1. Si(100)(2×1) with two F atoms per dimer (one on each Si), etch step (*Ge)(*Si)SiF2 + HF(g) → (*Ge)SiF3 + *SiH (HF breaking the Si-Si back bond; once the site has reacted with 1 F2; Ge in place of one of the site's Si neighbours), 1.18 nm² cell: HSE06-D3(BJ)//r2SCAN+rVV10 with a ωB97M-V cluster correction (remark: not checked against measurements) E_ads of the reactant (negative if bound) -0.30 eV, product energy relative to the separated reactants -1.30 eV